DFT results

| Crystal | Space group | Method | Result |
|---|---|---|---|
| LaAsS3 | #11 | r2SCANh | calculated bandgap 2.06 eV |
| Ba4Bi3HgO12 | #167 | r2SCAN+rVV10 | minimum directional plasma frequency 2.57 eV; max. eigenvalue of the ωp tensor 2.67 eV; unscreened plasma frequency along a 2.57 eV; ħω_p,b 2.57 eV; unscreened plasma frequency along c 2.67 eV; square root of the Fermi-surface average of v_F² 8.12 10⁵ m/s |
| ZnGa2SiAs4 | #121 | r2SCANh | E_form -0.39 eV/atom |
| CsBiO3 | #194 | hybrid DFT (HSE06) | calculated bandgap 2.82 eV |